Computed values

Zn diffusion along the Rh(111)/N-terminated TiN(111) coincidence interface, surface cell ratio 16:13, misorientation 13.9°, ε1 = -0.4% and ε2 = -0.4% in TiN | r2SCAN (remark: this method missed its lab check; an idealized interface) | segregation energy, E_seg, with respect to the most stable bulk site in Rh (negative for attraction): -0.37 eV
Mg migration along the coincidence-lattice interface of Rh(111) with Si-terminated 3C-SiC(111), surface cell ratio 4:3, misorientation 30°, ε1 = 0.7% and ε2 = 0.7% in SiC | r2SCAN (remark: this method missed its lab check; an idealized interface) | segregation energy, E_seg, with respect to the most stable bulk site in Rh (negative for attraction): -0.33 eV
diffusion of Cl along the fcc Rh Σ5 (310)[001] symmetric tilt GB | r2SCAN (remark: this method missed its lab check) | segregation energy, E_seg, with respect to the most stable bulk site in Rh (negative for attraction): -1.60 eV
interfacial diffusion of C at the Rh(111)/Ti(0001) coincidence interface, 16:13 surface unit cells, twist angle 13.9°, in-plane strain in Ti of 1.6% and 1.6% | RPBE (remark: the same calculation in r2SCAN missed its lab check; an idealized interface; metastable, as the host can rebuild around the defect; the defect probably lies lower away from the interface) | segregation energy, E_seg, with respect to the most stable bulk site in Rh (negative for attraction): -0.44 eV
Pt diffusion along the coincidence-site-lattice interface between Rh(111) and O-terminated α-quartz SiO₂(0001), surface cell ratio 13:4, misorientation 13.9°, ε1 = -1.5% and ε2 = -1.5% in SiO₂ | PBEsol (remark: the same calculation in r2SCAN missed its lab check; an idealized interface) | segregation energy, E_seg, with respect to the most stable bulk site in Rh (negative for attraction): -0.14 eV